Calculated properties

Formula  Symmetry  Functional  Remark  Result
InNa₃Se₈U₃  R-3m  r2SCAN+rVV10  -  DOS at EF 0.26 per eV per atom
Ni7AsP2  I4/mmm  r2SCAN meta-GGA  elastically unstable  crystal density 7.92 g/cc